DFT results

Mg₃O₈SiZn₃ (C2/m) by SevenNet-l3i5 (machine-learned potential) → ΔE_f -2.14 eV/atom
CN₅Ti₆ (P3̄m1) by PET-OMat-S (machine-learned potential) → cell volume per atom 9.7 Å3/atom
AlHfS (P4/nmm), fixed HfGaS cell by rev-vdW-DF2 → electronic density of states near the Fermi level (within about 0.2 eV) 0.350 states/eV per atom
AlCu₃ (I4/mmm), fixed Co₃Al cell by hybrid DFT (HSE06) → calculated band-gap energy 0.00 eV
Ni6FeSb (Cmmm) by vdW-DF2 → net spin moment 0.53 μB/atom
AgCoP (F4̄3m), fixed RhCoP cell by DFT (PBEsol) → net spin moment 0.00 μB/atom
BiGaPTl (Cc) by DFT (r2SCAN) → wavenumber of the lowest-lying optical phonon at the Brillouin zone centre (negative if imaginary) 26.81 cm-1
Hg₃PbS₅Zn (R3m) by hybrid DFT (HSE06) → calculated band-gap energy 0.95 eV
Ag₅O₃Zr (P31m) by PET-OMat-S (machine-learned potential) → cell volume per atom 15.8 Å3/atom
NSnYZn₂ (P4/mmm), fixed Mg₂YSnN cell by DFT (r2SCAN) → c-axis resistivity–mean free path product 73.90 10⁻¹⁶ Ω m²
AsIn₅NP₃ (Imm2) by HISS+SOC → m_e* 0.08 m_e
MnCr3Al2B4 (Cm) by PET-OMat-S (machine-learned potential) → Voigt–Reuss–Hill shear modulus 140.2 GPa, Hill Young's modulus E_H 346.4 GPa, maximum zone-centre phonon frequency ω_max of the modelled cell 894.9 cm-1, mixing enthalpy with respect to Cmmm Mn₂AlB₂ and Cmmm Cr₂AlB₂ -5.454 meV per atom, ν_H 0.235, longitudinal wave velocity of the polycrystalline aggregate 8.599 km/s
ZrSi3C4 (P-4m2) by DFT (PBEsol) → cell volume per atom 11.7 Å3/atom
Al₃Ga₄P₃Sb₄ (R3m), shear strain of +4.5% between the [0001] and [11̄00] directions by DFT (r2SCAN) → energy relative to the unstrained structure 5.659 meV per atom, shearing stress (τ) 1.620 GPa
SrZnInGa2 (C2) by r2SCAN+rVV10+SOC → cell volume per atom 21.9 Å3/atom
magnesium peroxide (Pa3̄) by DFT (r2SCAN) → wavenumber of the lowest-lying optical phonon at the Brillouin zone centre (negative if imaginary) 228.0 cm-1, average lattice thermal conductivity at 300 K 39.82 W/m-K, lattice thermal conductivity (κ_xx + κ_yy + κ_zz)/3 at 300 K with one isotope per element 42.38 W/m-K